ordered Ge0.75Si0.25 (P2_1/m, no. 11), V_Ge^{0} (site 3 of 3), 32-atom host supercell; DFT (PBEsol); theoretical gap between filled and empty levels 0.000 eV
BaPSb2 (C2/m, no. 12), Rb_Ba, sublattice concentration 1/8; r2SCAN meta-GGA; theoretical gap between filled and empty levels 0.000 eV
ordered Sb2Se0.5Te2.5 (R3m, no. 160), As_Te (site 2 of 5), As doping level: 20%; DFT-LDA; theoretical gap between filled and empty levels 0.000 eV
Au2Ba5O8 (I4/mmm, no. 139), O_i^{0}, 30-atom host supercell; HSE06 hybrid DFT; theoretical gap between filled and empty levels 0.000 eV; largest spin moment on one atom 0.723 μB
Mg3BN3 (P4/mmm), neutral B interstitial, 56-atom cell; PBEsol0; theoretical gap between filled and empty levels 1.625 eV; net spin moment of the cell 1 μB; largest spin moment on one atom 0.065 μB
Cu2ZnGeTe4 (I-42m), Cr substituting for Zn, 1 in 4; vdW-DF2 (remark: doubtful: the moment doesn't fit the electron count, so bands are partly filled on this k-mesh); theoretical gap between filled and empty levels 0.000 eV
Hg6SeTe5 (Pm, no. 6); r2SCANh; theoretical gap between filled and empty levels 0.184 eV
BiRbSn (P6_3mc, no. 186), Ga_Sn, sublattice concentration 1/8; r2SCAN meta-GGA (remark: doubtful: the moment doesn't fit the electron count, so bands are partly filled on this k-mesh); theoretical gap between filled and empty levels 0.000 eV
AsGaInSb (P-4m2, no. 115), Pb_Ga, Pb doping level: 12.5%; vdW-DF2; theoretical gap between filled and empty levels 0.000 eV
Hf3Se2, V_Hf^{0} (10-fold site) in a sheet, 20-atom host supercell; DFT (PBEsol); theoretical gap between filled and empty levels 0.000 eV
Al3Ga2In2N7 (R3m, no. 160), Sn_Ga (site 1 of 2), sublattice concentration 1/6; PBEsol+D3(BJ); theoretical gap between filled and empty levels 0.000 eV
HgSTe2Zn2 (P3m1, no. 156), S_Te^{0} (next to 3 Hg and 1 Zn), 24-atom host supercell; r2SCAN meta-GGA; theoretical gap between filled and empty levels 0.200 eV; theoretical widest gap near the Fermi level 0.203 eV
SrSiO3 (strontium metasilicate) (Pna2_1, no. 33), Sb_Si, sublattice concentration 1/8; DD-PBE0; theoretical gap between filled and empty levels 4.262 eV; net spin moment of the cell 1 μB; largest spin moment on one atom 0.288 μB
La2NiZnO6 (C2/m), neutral La vacancy, 40-atom cell; HSEsol; theoretical gap between filled and empty levels 0.000 eV; largest spin moment on one atom 0.691 μB
LaPSZn (R-3m, no. 166), V_Zn^{0}, 32-atom host supercell; LC-ωPBE; theoretical gap between filled and empty levels 3.678 eV
Pb5Se7Sn2 (Immm, no. 71), V_Se^{0} (site 4 of 4), 28-atom host supercell; r2SCAN meta-GGA; theoretical gap between filled and empty levels 0.000 eV
CsVSe3 (C2221); DFT-LDA; theoretical gap between filled and empty levels 0.000 eV
As6Ga5GeIn2P2 (P1, no. 1), close dopant pair; HSE06 hybrid DFT; theoretical gap between filled and empty levels 0.000 eV
AsGa2In5Sb6 (Cm, no. 8), V_Ga^{0} (next to 1 As and 3 Sb), 42-atom host supercell; SCAN0 (remark: doubtful: a hybrid seldom loses a moment, so this one has probably kept a false state from its start); theoretical gap between filled and empty levels 0.000 eV; net spin moment of the cell 0.000 μB; largest spin moment on one atom 0.042 μB
wurtzite-stannite Cu2MgS4Si, Br_S (site 2 of 3), sublattice concentration 1/16; DFT-LDA; theoretical gap between filled and empty levels 0.110 eV
CsZn2BO3Cl2 (R32), neutral B interstitial, 36-atom cell; HISS; theoretical gap between filled and empty levels 2.623 eV; net spin moment of the cell 1 μB; largest spin moment on one atom 0.114 μB
ordered Hf0.5Ti0.5Zn (P4/mmm, no. 123), Ti_Hf^{0}, 32-atom host supercell; DFT-LDA; theoretical gap between filled and empty levels 0.000 eV
stannite-type Cu2HgSe4Sn, Ge_Sn, sublattice concentration 1/4; BEEF-vdW; theoretical gap between filled and empty levels 0.000 eV
CdK2Sn (Cmcm, no. 63), V_Cd^{0}, 32-atom host supercell; SCAN+rVV10; theoretical gap between filled and empty levels 0.000 eV
CsRbCa2Bi2 (P4mm), neutral Bi interstitial, 24-atom cell; HSE06 hybrid DFT; theoretical gap between filled and empty levels 0.000 eV
Bi2S4Sr (Cmcm, no. 63), As_S (next to 4 Bi), As doping level: 4.17%; DFT (PBEsol); theoretical gap between filled and empty levels 0.182 eV
Cd2In2O5 (R3m, no. 160), Cd_i^{0}, 36-atom host supercell; DFT (PBEsol); theoretical gap between filled and empty levels 0.000 eV
CGe6Si5Sn2 (P1, no. 1), C_Ge^{0} (site 5 of 6), 28-atom host supercell; HSE06 hybrid DFT; theoretical gap between filled and empty levels 0.000 eV
BrCoTe (Cm, no. 8), I_Te, sublattice concentration 1/12; BEEF-vdW; theoretical gap between filled and empty levels 0.019 eV
GaInSeTe (P6_3mc, no. 186), Zn_In, sublattice concentration 1/8; DD-PBE0; theoretical gap between filled and empty levels 0.000 eV
CaMg2S3 (Immm, no. 71), V_Ca^{0}, 30-atom host supercell; HSE06 hybrid DFT; theoretical gap between filled and empty levels 0.000 eV
Ge7S3Se4 (Cm, no. 8), V_S^{0} (site 1 of 3), 42-atom host supercell; BEEF-vdW; theoretical gap between filled and empty levels 0.166 eV